## substitutional Sn on the Ni site in amorphous Ni₅₀Zr₅₀, avg. over sites
r²SCAN results
remark: not checked against measurements; a learned potential made the glass; some hops differ from the host atom's; only 2 sites gave a value; sites were chosen for an easy hop of the host's atom
impurity–vacancy binding energy with a neighboring V_Ni (positive values mean attraction): 0.45 eV